Al_In + F near the interface of amorphous HfO2 on amorphous In2O3, within non-crystalline In2O3, 0.3 Å from interface no. 1 by HISS (remark: one site in one model; shallow levels aren't counted; the passivant doesn't stay bonded at the defect; includes a wider rearrangement of the stack; its depth differs with its charge) → equilibrium charge state for EF = E_VBM of a-In2O3 1 e, charge state of lowest formation energy at the conduction band minimum of amorphous In2O3 -1 e